* NbTe5 in Cmcm: optB86b-vdW net magnetization 0.00 μ_B/atom
* (SF6)7(TeF6) in Im-3m: rev-vdW-DF2 net magnetization 0.00 μ_B/atom
* Ti16Sn3VO40 in P1, No. 1: r2SCAN net magnetization 0.00 μ_B/atom
* LiSr2Ga7 in C222, No. 21: r2SCAN net magnetization 0.00 μ_B/atom
* BaMg2Bi2 in P-3m1: r²SCAN+rVV10 net magnetization 0.00 μ_B/atom
* Pd9ZnSb2 in P4/mmm, No. 123: PBEsol net magnetization 0.00 μ_B/atom
* Ho2O2Se in P-3m1, No. 164: optB86b-vdW (remark: 4f moments left out) net magnetization 0.00 μ_B/atom
* CuAlSeS in I2_12_12_1, No. 24: r²SCAN+rVV10 net magnetization 0.00 μ_B/atom